{"compound": "cleavage of chlorine from surface-bound AlClI2, with AlI2 and Cl both staying adsorbed, on Ni2Al3(10-11) terminated by aluminum", "method": "optB88-vdW//rev-vdW-DF2", "remark": "this method puts whole depositions too far uphill", "reaction energy with each species adsorbed separately [eV]": 0.08}
{"compound": "decomposition of surface-bound CHCN to surface-bound CH and CN on aluminum-terminated NiAl(100)", "method": "RPBE//rev-vdW-DF2", "remark": "not checked against measurements", "reaction energy with each species adsorbed separately [eV]": 0.26}